Computed values

[r2SCAN] boron incorporated interstitially at the coincidence phase boundary between Si-terminated, (111)-oriented CoSi2 and (0001)-oriented ruthenium, solute coverage 1 atom per 0.86 nm², 7:13 coincidence cell, 5.2° rotation, Ru strained 2% and 2% (remark: not checked against measurements; an idealized interface, with no sites tried inside the Ru; it's nearly two separate defects in one place; on the faces it's nearly two separate defects; the conductor would break within itself first): free-surface segregation energy from its most stable form, which pushes one Co off its site into an interstice, in bulk CoSi2 (negative if bound) (solute on the CoSi2 fracture surface) = -0.72 eV